Computed values

- BiSe2 [C2/m]: r²SCAN+rVV10 volume 29.4 Å3/atom
- RbCoNbS3 [P21/m]: DFT (r2SCAN) volume 21.7 Å3/atom
- CsNa3U4Mo2O20 [P-1]: DFT (r2SCAN) volume 16.4 Å3/atom
- ScPdAuIn [F-43m]: DFT (r2SCAN) volume 18.2 Å3/atom
- Cd2Sb2O7 [Imma]: DFT (r2SCAN) volume 12.4 Å3/atom
- HfRh6In5 [Cmmm]: DFT (r2SCAN) volume 16.5 Å3/atom
- ordered Ba0.75Ca0.25 [Immm]: DFT (r2SCAN) volume 60.1 Å3/atom
- CsPbCdCl5 [C2/c]: r²SCAN+rVV10 volume 34.3 Å3/atom
- Zn3Sb2(NH3)12S8·2NH3 [P-1]: r²SCAN+rVV10 volume 10.9 Å3/atom
- Rb2LiVBr6 [C2/m]: r²SCAN+U+rVV10 volume 29.3 Å3/atom
- V2Se3 [C2/c]: DFT (r2SCAN) volume 20.0 Å3/atom
- Ti3MnPt12 [P4/mmm]: DFT (r2SCAN) volume 15.1 Å3/atom
- SrMg2In3 [P63/mmc]: DFT (r2SCAN) volume 26.8 Å3/atom
- YAg5S4 [Immm]: DFT (r2SCAN) volume 21.0 Å3/atom
- CsAs2Se4 [P-1]: r²SCAN+rVV10 volume 28.8 Å3/atom
- Cu2MnSiS4 [I-42m]: DFT (r2SCAN) volume 18.4 Å3/atom
- Hf3IrC [Cmcm]: DFT (r2SCAN) volume 16.8 Å3/atom
- BaB2C2 [P4/mbm]: DFT (r2SCAN) volume 13.3 Å3/atom
- CeOs4As12 [Im-3]: DFT (r2SCAN) volume 18.4 Å3/atom
- C27H33N3O5 [P1]: r²SCAN+rVV10 volume 8.3 Å3/atom
- Ta6NbMo [Cmmm]: DFT (r2SCAN) volume 17.7 Å3/atom
- LiBaNiF6 [Cc]: r²SCAN+U volume 14.3 Å3/atom
- Rb4Ce3SmS8 [R-3m]: r²SCAN+rVV10 volume 29.3 Å3/atom
- Ra3P6O6N8 [P-3]: DFT (r2SCAN) volume 13.7 Å3/atom
- Cs2CuAuF8 [Immm]: DFT (r2SCAN) volume 17.9 Å3/atom
- RbAgPb2Br6 [R3]: r²SCAN+rVV10 volume 35.1 Å3/atom
- RbKAgCl3 [P21/m]: r²SCAN+rVV10 volume 31.0 Å3/atom
- Ca2MgNi3Ge4 [P-4m2]: DFT (r2SCAN) volume 17.3 Å3/atom
- BaPd4SbAs2 [P4/mmm]: DFT (r2SCAN) volume 20.5 Å3/atom
- Y6MnS8 [Fm-3m]: DFT (r2SCAN) volume 22.1 Å3/atom
- Rb5PTe [P4/mmm]: r²SCAN+rVV10 volume 41.2 Å3/atom
- MgPt2Ga2 [Pmmn]: DFT (r2SCAN) volume 16.7 Å3/atom